DFT results

Calculations on O on Cl's site in C10Cl8 (space group P21/c) (site 4e at 0.25 0.57 0.26) with r²SCAN+rVV10 with HSE06 band edges yield a transition level above valence band (0/-1) of 1.86 eV and a transition level below conduction band (0/-1) of 1.05 eV. With r²SCAN with HSE06 band edges, we obtain for an interstitial Cu atom in c-boron nitride a transition level above valence band (+2/+1) of 0.29 eV, a transition level below conduction band (+2/+1) of 5.51 eV, a transition level above valence band (+1/0) of 4.57 eV and a transition level below conduction band (+1/0) of 1.23 eV. With HSE06, we obtain for O-site F in Bi$_6$O$_{12}$Te (space group R-3) (Wyckoff site 18f, x = 0.04, y = 0.2, z = 0.39) a transition level above valence band (+1/-1) of 2.34 eV and a transition level below conduction band (+1/-1) of 1.19 eV. With r²SCAN+rVV10 with HSE06 band edges, we obtain for Cd-site vanadium in Cd$_4$S$_3$Se (space group R3m) (site at 0 0 0, multiplicity 3, Wyckoff letter a) a transition level above valence band (+1/0) of 1.50 eV and a transition level below conduction band (+1/0) of 0.21 eV.